First-principles data

A Ga atom (bonded to 4 O at 1.83 to 1.90 Å) in InGaZnO4 with an amorphous structure (melt-quench model no. 7, without defects) was studied in r2SCAN (remark: such values missed their lab check; a learned potential made the glass), where its quadrupole coupling C_Q of ⁷¹Ga equals -14.4 MHz and its field-gradient asymmetry η equals 0.62.